DFT results

methylated a-SiO₂ (SiOCH model) with 2.8 Si-CH₃ and 1.4 OH per nm², 1-hexyne adsorbed, 1.45 nm² cell
functional: HSE06-D3(BJ)//r2SCAN+rVV10
remark: not checked against measurements; one patch of a glass that a learned potential made; the slab may have a lower form
energy of molecular adsorption, with negative values meaning bound: -0.86 eV